[r²SCAN] Si(110)/SiO2 system, Si dangling bond (backed by three Si, a centre of the Pb family) with added H near the interface, 0.8 Å deep in Si, measured from interface 2 (remark: one site in one model; shallow levels aren't counted; a lower structure may be missing): stable charge q for EV ≤ EF ≤ EC of Si = 0.00 e
[PBEsol on r2SCAN geometries] GaP (gallium monophosphide) (F-43m), coherent (111) twin boundary, rotational twin, out-of-plane strain of −3%, with the work done against the resulting stress, held constant, included (remark: not checked against measurements): planar fault energy = 25.9 mJ/m²
[CCSD(T)//ωB97X-D3(BJ)] MoCl3I → MoCl2I + Cl (gas phase) (remark: not checked against measurements; some of this molecule's thresholds have a large triples correction): 0 K bond dissociation energy = 3.40 eV
[rev-vdW-DF2//r2SCAN+rVV10] CH2/Si(100)-(2×1) with OH and H on opposite ends of each dimer and every OH on the same side of the row, intact molecule, surface coverage 0.85 nm^-2 (remark: not checked against measurements; at best metastable, as a reacted form is lower in r2SCAN+rVV10; a bond of the surface opens): adsorption energy (negative if bound) = -2.00 eV
[GGA-PBEsol] non-crystalline Ir35Si65, liquid-quenched (remark: a learned potential made the glass): representative Ir-to-nearest-Ir distance = 2.87 angstrom, Ir-to-closest-Si separation (typ.) = 2.36 angstrom, representative Si-to-nearest-Si distance = 2.46 angstrom
[ωB97M-V//ωB97X-D3(BJ)] the reactant complex of the gas-phase abstraction InCl3 + SiCl3 → InCl2 + SiCl4, doublet (remark: not checked against measurements): H − H(separated reactants) at 298 K = -35.7 kJ mol⁻¹
[RPBE on rescaled rev-vdW-DF2 geometries] outdiffusion of atomic hydrogen at the aluminum/scandium-terminated Al3Sc(111) surface, 1.1 × 10¹⁴ H atoms/cm², migration from the most favorable site 2.15–4.3 Å deep to the most favorable one no deeper than 2.15 Å (remark: not checked against measurements): effective barrier for the overall process, ZPE not included = 0.10 eV
[HSE06 (partly with r2SCAN force constants) + T-matrix and Boltzmann transport] zinc-blende AlAs (F-43m), H on As's site, charge +2, H relaxed off the site, no free-carrier scattering, 1e20 defects/cm³, 300 K, relaxation-time approximation (remark: the same calculation in r2SCAN missed its lab check on dopants that give free carriers; the defect's scattering is probably a little low): phonon frequency at 50% cumulative lattice thermal conductivity = 1.4 THz, phonon mean free path ℓ at which the normalised accumulated κ is 50% = 310 nm
[transition-state theory on optB88-vdW//r2SCAN+rVV10] bare (110) face of molybdenum, reaction Mo(cht)(CO)3 → Mo(cht)(CO)3* (between the inhibitors; Mo(cht)(CO)3 = tricarbonyl(cycloheptatriene)molybdenum) at a full inhibitor layer of trimethoxy(propyl)silane (bound by Si(nPr)(OMe)3 → SiC5H13O2* + CH2O* + ½ H2; 2.0 per nm²), lateral cell area 1.54 nm², under 10 Pa of gas (remark: not checked against measurements; from a constrained structure, not a true saddle; the inhibitors move aside, over an unknown barrier; the top may be a constrained point on the way into the layer; with estimated vibrations): Arrhenius activation energy referenced to the adsorbed state at 250 °C = 1.10 eV, log10[k(250 °C)/s⁻¹] for the adsorbed precursor state reacting = -0.9, base-10 logarithm of the reverse rate coefficient in s⁻¹ at 250 °C = -9.7, log10 of the reaction probability per surface collision at 250 °C = -10.9
[r2SCAN + T-matrix and Boltzmann transport] 3C-carborundum (F-43m), Nb-on-C substitution, +1 charge state, Nb displaced from the lattice site on relaxation, without phonon–carrier scattering (remark: this method missed its lab check on dopants that give free carriers; the defect's scattering is probably a little low; may not be converged in the phonon mesh): 300 K lattice thermal conductivity at a defect density of 1E17 cm-3 = 500 W/mK, lattice thermal conductivity κL (300 K, 1e18 defects/cm³) = 464 W/mK, phononic thermal conductivity at 300 K with 1 × 10¹⁹ defects per cubic centimetre = 341 W/mK, kph (300 K, defect conc. 1e20 cm⁻³) = 164 W/mK
[transition-state theory on r2SCAN+rVV10] amorphous Si3N4 with 4.3 NH2 and 4.3 NH per nm², reaction Ru(dmbd)(CO)3 → RuC9H10O3(NH2)* (in which the surface's Si-N bond parts, with what it took from the surface in brackets; Ru(dmbd)(CO)3 = tricarbonyl(2,3-dimethylbutadiene)ruthenium), 1.16 nm² cell, gas at 10 Pa (remark: this method missed its lab check on sticking probabilities; its edge-sharing tetrahedra may be unusually reactive; one patch of a glass that a learned potential made; the slab has a lower form; with estimated vibrations): log10 of the prefactor of the reaction from the adsorbed state in s⁻¹ at 250 °C = 10.8, log10[k(250 °C)/s⁻¹] for the adsorbed precursor state reacting = -6.4
[transition-state theory on ωB97M-V//PBE0-D3(BJ)] the gas-phase reaction Li(NEtMe) → LiH + MeN=CHMe (remark: not checked against measurements; the saddle lies below the separated products): log10 of the high-pressure-limit unimolecular rate constant k∞ in s⁻¹ at 200 °C = 3.2, log10 of the high-pressure-limit unimolecular rate constant k∞ in s⁻¹ at 300 °C = 5.7, log10 of the high-pressure-limit unimolecular rate constant k∞ in s⁻¹ at 400 °C = 7.2